Calculated properties

| Crystal | Space group | System | Theory | Theoretical band gap [eV] |
|---|---|---|---|---|
| Li2PbWO6 | P4/m | fixed Li2TiWO6 cell | PBE+U | 0.64 |
| AlBN2 | P3m1 | - | LDA | 1.89 |
| TiPt2NiSi4 | Pm | biaxial ε∥ = +2%, (010) plane | PBE | 0.00 |
| Pt3PdGeSi3 | Pm | biaxial ε∥ = +1%, (010) plane | AM05 | 0.00 |